Computed values

| compound | space group | case | functional | m_e* [m0] |
|---|---|---|---|---|
| Mg5ZnO6 | Cmmm | at 4 GPa | PBEsol+D3(BJ) | 0.33 |